{"compound": "Ga3InTe4", "space_group": "P3m1, No. 156", "system": "-1% axial strain in the [1-100] direction", "method": "PBE+D3(BJ)", "average volume per atom [Å³/atom]": 31.0}
{"compound": "GeSc2Te4", "space_group": "I-4m2", "method": "GGA-PBEsol", "remark": "doubtful: the gap is so narrow that the bands may be crossed or inverted", "calculated energy gap [eV]": 0.03}
{"compound": "germanium monosulfide", "system": "ultrathin sheet", "method": "rev-vdW-DF2", "ionisation energy [eV]": 5.16}
{"compound": "WTiCP", "space_group": "R3m, No. 160", "method": "PET-MAD-S 1.6 (machine-learned potential)", "B_0 [GPa]": 210}
{"compound": "zircon-type lutetium orthovanadate", "system": "+4.5% axial strain in the [001] direction", "method": "GGA-PBEsol", "direction-averaged hole mass m_h (harmonic mean) [m_e]": 4.086}
{"compound": "SrBaF2Br2", "space_group": "R-3m, No. 166", "method": "vdW-DF-C09", "average volume per atom [Å³/atom]": 26.1}
{"compound": "InGaSe2", "system": "sheet, +0.75% biaxial strain in its plane", "method": "MACE-MPA-0 (machine-learned potential)", "min. optical phonon freq. at Γ (imag. as negative) [cm-1]": 48.92}
{"compound": "PbTiBa2O6", "space_group": "Amm2, No. 38", "system": "+3.6% isotropic strain within the (100) plane", "method": "GGA-PBE", "conduction-band effective mass [m_e]": 0.67}
{"compound": "TiVGeSi3", "space_group": "C2, No. 5", "method": "GGA-PBE", "crystallographic density D_x [g/cm^3]": 5.077, "average nearest-neighbor distance [Å]": 2.528, "unit-cell parameter a [Å]": 4.758, "length of lattice vector b [Å]": 8.240, "c lattice constant [Å]": 4.884, "β (conventional cell) [degrees]": 119.1}
{"compound": "Ti3SrBa2O9", "space_group": "Cmmm, No. 65", "system": "-3% isotropic strain within the (001) plane", "method": "rigid-ion Morse (force field)", "strain energy per atom [meV atom⁻¹]": 17.31, "avg. in-plane stress (+ = tension) [GPa]": -7.709}
{"compound": "Sn2Ag3Ni3", "space_group": "Pmm2, No. 25", "system": "+0.5% isotropic strain within the (010) plane", "method": "GGA-PBEsol", "longest Ni bond length in the first coordination shell [Å]": 3.000, "lattice strain Δd/d_0 of the (010) planes [%]": -0.613}
{"compound": "Sn2AuPd2Cu", "space_group": "P-3m1, No. 164", "system": "external pressure of 7.5 GPa", "method": "GGA-PBE", "near-Fermi-level density of states (DOS, window half-width ≈ 0.2 eV) [states/eV per atom]": 0.260}